{"compound": "CdHg5Te6", "space_group": "P31m, trigonal", "method": "r2SCAN", "mean atomic volume [A^3/atom]": 36}
{"compound": "Al2As3Ga", "space_group": "P3m1, trigonal", "system": "+0.8% isotropic strain within the (11-20) plane", "method": "PBEsol", "strain energy [meV/atom]": 1.305, "⟨σ_∥⟩ (tension positive) [GPa]": 1.171}